First-principles data

Formula, Symmetry, System, Theory, Remark, Formation energy [eV]
Cu₈Ti₇W, Amm2, "V_Ti⁰ defect (site 5 of 5), relative to the pure elements, supercell of 32 atoms", r²SCAN, -, 2.79
1T-chromium ditelluride, P3̄m1, "V_Cr⁰ defect, 27-site supercell, μ_Cr at the Cr-rich limit", SevenNet-0 (machine-learned potential), doubtful: it includes the strain energy of another functional's geometry, 1.66
HfZr2TiO8, C2/m, "neutral Ti-on-Zr antisite, 36-atom cell, from the pure elements", r²SCAN, -, 1.15
GaMgNiRu, Pmmm, "Ru_Mg⁰ defect, relative to the pure elements, supercell of 32 atoms", r²SCAN, -, 0.86
AuBPd₃Y, P3̄1m, "V_B⁰ defect, relative to the pure elements, supercell of 36 atoms", PET-MAD-S 1.6 (machine-learned potential), -, 0.38
Si₂Ta₂W, P4/mbm, "V_W⁰ defect, relative to the pure elements, supercell of 30 atoms", r²SCAN, -, 1.74
Cu₄Ni₃, I4/mmm, "V_Ni⁰ defect (next to 4 Cu and 8 Ni), 35-site supercell, μ_Cu at the Cu-rich limit", GGA-PBEsol, -, 1.59
Cs₃CuRb₂Sb₂, R3̄m, "V_Cs⁰ defect (next to 2 Cs, 6 Rb and 6 Sb), relative to the pure elements, supercell of 32 atoms", r²SCAN+rVV10, doubtful: it includes the strain energy of another functional's geometry, 1.13
NaCuMnSe2, Cm, "neutral Se interstitial, 30-atom cell, from the pure elements", GGA-PBEsol, -, 1.78
TaNb3V2C3, P3m1, "neutral Ta vacancy, 36-atom cell, from the pure elements", r²SCAN+rVV10+SOC, doubtful: it includes the strain energy of another functional's geometry, 5.11
LaNiPdSb₂, P4/nmm, "Sb_Pd⁰ defect, relative to the pure elements, supercell of 30 atoms", HSE06, doubtful: it includes the strain energy of another functional's geometry, 2.75
ScNi6P4, P-6m2, "neutral H interstitial, 33-atom cell, from the pure elements", LDA, doubtful: it includes the strain energy of another functional's geometry, 0.73
MgCd3Zn2O6, Pm, "neutral Zn-on-Cd antisite (site 2 of 3), 24-atom cell, from the pure elements", HSE06, doubtful: it includes the strain energy of another functional's geometry, -1.12
Ca₂Pt₃RuSi₄, P4̄m2, "Ca_Si⁰ defect (site 2 of 3), relative to the pure elements, supercell of 40 atoms", PET-MAD-S 1.6 (machine-learned potential), -, 0.57
Fe15Pd, Pm-3m, "neutral Pd-on-Fe antisite (site 4 of 4), 32-atom cell, Fe-rich", r²SCAN, -, 0.20
AlMoO₈Sr₄, Cmmm, "V_O⁰ defect (next to 1 Al), relative to the pure elements, supercell of 28 atoms", r²SCAN+D3(BJ), doubtful: it includes the strain energy of another functional's geometry, 5.09
Ag₂AlCuSc₄, R3̄m, "Ag_Sc⁰ defect (8-fold site), relative to the pure elements, supercell of 32 atoms", SevenNet-l3i5 (machine-learned potential), -, 0.60
CN₂Ta₂W, P3m1, "V_N⁰ defect (next to 3 Ta and 3 W), relative to the pure elements, supercell of 24 atoms", PET-OMAD-S (machine-learned potential), -, 3.42
CuSnTi₂, P4/mmm, "Ti_Sn⁰ defect, relative to the pure elements, supercell of 32 atoms", r²SCAN+SOC, -, 1.61
CSi₃Sn₂, Cm, "V_C⁰ defect, relative to the pure elements, supercell of 36 atoms", HSE06, doubtful: it includes the strain energy of another functional's geometry, 0.62
PtAlO4, I41md, "neutral Pt vacancy, 24-atom cell, from the pure elements", r²SCAN, -, 8.84
Al₆As₃InP₄, R3m, "As_Al⁰ defect (site 3 of 6), relative to the pure elements, supercell of 42 atoms", HSE06, -, 2.92
Hg₂NiO₆Te, R3̄, "V_Hg⁰ defect, relative to the pure elements, supercell of 40 atoms", HSE06, not the ground state; doubtful: it includes the strain energy of another functional's geometry, 4.73
Pt4S4Se3Te, Pm, "neutral S-on-Pt antisite (site 2 of 4), 24-atom cell, from the pure elements", r²SCAN+D3(BJ), -, 2.54